Q: What does r2SCAN+rVV10//rev-vdW-DF2 give for the reaction HI* + Cl* → HCl* + I* on W(110) (remark: the same calculation in rev-vdW-DF2 missed its lab check)?
A: The activation barrier from the separately adsorbed reactants is 0.24 eV.

Task: estimate the optB88-vdW//rev-vdW-DF2 result for the reaction 2 NH* → NH2* + N* on Mo/N-terminated β-Mo2N(001) (remark: the same calculation in rev-vdW-DF2 missed its lab check; a much lower path may exist).
Answer: activation barrier from the separately adsorbed reactants 2.06 eV

Q: What does RPBE//rev-vdW-DF2 give for the reaction Rh(acac)3* + H* → Rh(acac)2* + Hacac* on Rh(111) (Hacac: acetylacetone (enol), acac: acetylacetonate) (remark: only an estimate, as no saddle converged)?
A: The activation barrier from the separately adsorbed reactants is 1.60 eV.

Q: What does optB88-vdW//rev-vdW-DF2 give for the reaction Sc(N(CH3)2)* + H* → Sc* + HN(CH3)2* on Al/Sc-terminated Al3Sc(111) (remark: the same calculation in rev-vdW-DF2 missed its lab check; the saddle is only one stage's, and another may be higher; DFT didn't follow the whole path)?
A: The activation barrier from the separately adsorbed reactants is 1.29 eV.

Q: What does rev-vdW-DF2 give for the reaction step from Ir(CO)3* and AlH3Cl* to IrH(CO)3* and AlH2Cl* on the Ir(111) facet (remark: this method missed its lab check; a bond is so stretched that an adsorbate may be little more than its pieces; an earlier saddle may be higher)?
A: The activation barrier from the separately adsorbed reactants is 0.36 eV.

Q: What does optB88-vdW//rev-vdW-DF2 give for CH3CCCCH3* + O* -> CH3CCCCH2* + OH* on Mo (110) (remark: the same calculation in rev-vdW-DF2 missed its lab check)?
A: The activation barrier from the separately adsorbed reactants is 1.54 eV.

Task: estimate the RPBE//rev-vdW-DF2 result for Ru(OH)F4* + H* -> RuF4* + H2O* on Ru (0001) (remark: the saddle is only one stage's, and another may be higher; DFT didn't follow the whole path).
Answer: activation barrier from the separately adsorbed reactants 1.20 eV

Task: estimate the rev-vdW-DF2 result for the reaction Ni(C2H5)Cl* + H* → NiCl* + C2H6* on Ni(111) (remark: this method missed its lab check; the saddle is only one stage's, and another may be higher; DFT didn't follow the whole path).
Answer: activation barrier from the separately adsorbed reactants 0.50 eV

Task: estimate the r2SCAN+rVV10//rev-vdW-DF2 result for the IrSi(011) surface step from IrCl(CO)3* + SiCl3* to Ir(CO)3* + SiCl4* (terminating layer Si, crystal axes b < a < c) (remark: the same calculation in rev-vdW-DF2 missed its lab check; the surface itself rearranges; only an estimate, as no saddle converged).
Answer: activation barrier from the separately adsorbed reactants 1.92 eV

Q: What does RPBE//rev-vdW-DF2 give for the reaction CoCl2* + Al* → AlCl* + CoCl* on Al/Co-terminated CoAl(110) (remark: the saddle is only one stage's, and another may be higher; a lower minimum lies just before the saddle; DFT didn't follow the whole path; the top lies below the separated reactants or products)?
A: The activation barrier from the separately adsorbed reactants is -0.05 eV.

Task: estimate the r2SCAN+rVV10//rev-vdW-DF2 result for the reaction TaCp(CO)4* + H* → Ta(CO)4* + CpH* on Si-terminated TaSi2(10-12) (remark: the same calculation in rev-vdW-DF2 missed its lab check; the surface itself rearranges; a lower path, on which other bonds change too, may exist; DFT didn't follow the whole path).
Answer: activation barrier from the separately adsorbed reactants 1.78 eV

Task: estimate the r2SCAN+rVV10//rev-vdW-DF2 result for the reaction Ti(CH3CH(CH3)O)4* + H* → Ti(CH3CH(CH3)O)3* + CH3CH(CH3)OH* on Al-terminated Al3Ti(110) (remark: the same calculation in rev-vdW-DF2 missed its lab check; the saddle is only one stage's, and another may be higher; DFT didn't follow the whole path).
Answer: activation barrier from the separately adsorbed reactants 2.00 eV

Q: What does rev-vdW-DF2 give for the reaction RhF2* + H* → RhF* + HF* on Al/Rh-terminated RhAl(110) (remark: this method missed its lab check; only an estimate, as no saddle converged; further bonds break past the saddle)?
A: The activation barrier from the separately adsorbed reactants is 1.45 eV.

Q: What does r2SCAN+rVV10//rev-vdW-DF2 give for the reaction NH3* + I* → NH2* + HI* on the N/Ti-terminated TiN(100) surface (remark: the same calculation in rev-vdW-DF2 missed its lab check; a lower minimum lies just before the saddle; the top lies below the separated reactants or products)?
A: The activation barrier from the separately adsorbed reactants is 2.16 eV.

Q: What does RPBE//rev-vdW-DF2 give for the reaction NbCl5* + SiCl3* → NbCl4* + SiCl4* on Si-terminated NbSi2(10-12) (remark: the surface itself rearranges; a much lower path may exist; further bonds break past the saddle)?
A: The activation barrier from the separately adsorbed reactants is 1.53 eV.

Task: estimate the rev-vdW-DF2 result for AlI + H → Al + HI (all species adsorbed on Al-terminated Al3Ta(110)) (remark: this method missed its lab check; the surface itself rearranges; probably too high; only an estimate, as no saddle converged).
Answer: activation barrier from the separately adsorbed reactants 1.07 eV